DFT results

Si, antimony–vacancy pair, charge 0, spin 1/2, about Cs symmetry, nucleus: Si with 4 Si at 2.36 Å, 5.92 Å from the atom with the most spin by PBEsol on HSE06 geometries (remark: the ground state is unsure) → net unpaired spin inside the atomic Voronoi polyhedron 0.016 electrons
4H-SiC, silicon-on-carbon antisite paired with a vacancy on the carbon sublattice, 4H polytype, charge +1, spin 1/2, on the quasi-cubic site of C and the quasi-cubic site of C, about C1 symmetry, nucleus: C with 4 Si at 1.86 to 1.91 Å, 4.96 Å from the atom with the most spin by r2SCAN on HSE06 geometries → net unpaired spin inside the atomic Voronoi polyhedron 0.044 electrons